| Compound | System | Theory | Remark | Result |
|---|---|---|---|---|
| 5-layer stack of WSe2 in AbA BcB AbA BcB CbC stacking | stacking written from the bottom layer up, anion sites capitalized | r²SCAN+rVV10 | - | lattice constant (fixed at the lone layer's) 3.303 Å |
| 5-layer stack of BN in Ab Ca Ab Ba Ab stacking | stacking written from the bottom layer up, anion sites capitalized | DFT (LDA) | not checked against measurements | lattice constant (fixed at the lone layer's) 2.489 Å; electrostatic potential step (vacuum above minus below) -1.2 mV; out-of-plane 2D polarization (positive upward) -0.011 pC/m |